First-principles data

gaseous Si(SiMe3)4 was studied in PBE0-D3(BJ), where its molecular dipole moment equals 0.00 D, its energy of the highest occupied molecular orbital equals -6.72 eV, its theoretical HOMO–LUMO gap equals 6.39 eV, its zero-point correction equals 1177.7 kJ/mol, its entropy at 298 K and standard pressure equals 803 J/(mol K) and its harmonic vibrational frequency of the most intense IR band equals 858 cm^-1.

Within r2SCAN, N on O's site in amorphous In-Ga-Zn oxide (In:Ga:Zn = 5:1:6) (at an O site originally bonded to Zn at 2.02 Å, In at 2.14 Å, Zn at 2.24 Å, In at 2.36 Å) (remark: a learned potential made the glass; not checked against measurements, and a related check on crystals missed; one site in one model) is found to have a transition level (+1/-1) above Ev of 1.07 eV.

monoclinic P21/c ZrO2 with 9.38% cation-site Ni doping and 4.69% of O sites vacant for charge compensation (relaxed lattice parameters and positions (zero stress), one Zr29Ni3O61 SQS, no configurational averaging) was studied in r2SCAN, where its tr(ε^S)/3 (static, relative) equals 18.9, its minimum principal static dielectric constant (clamped, constant strain) equals 16.6, its intermediate principal clamped static permittivity ε^S equals 19.2 and its largest principal static dielectric constant at fixed strain equals 20.9.

Within transition-state theory on ωB97M-V//r2SCAN+rVV10 with a CCSD(T) cluster correction, the etch step (*O)2Si(OH)2 + HBr(g) → (*O)2SiBr(OH) + H2O(g) (HBr replacing OH) on hydroxylated α-quartz SiO2(0001) with 9.7 geminal silanols per nm² (1.44 nm^2 surface supercell) (remark: r2SCAN+rVV10 missed its lab check on barriers) is found to have a log10 of the rate per empty site in s⁻¹ for gas-phase reactant at 1 Torr crossing the barrier at 25 °C of -15.3, a log10 of the rate per empty site in s⁻¹ for gas-phase reactant at 1 Torr crossing the barrier at 250 °C of -7.8, a log10 of the rate per empty site in s⁻¹ for gas-phase reactant at 1 Torr crossing the barrier at 600 °C of -3.8, a log10 of the rate coefficient in s⁻¹ for crossing the activation barrier from the adsorbed state, 25 °C of -9.3 and a log10 of the rate coefficient in s⁻¹ for crossing the activation barrier from the adsorbed state, 250 °C of -0.4.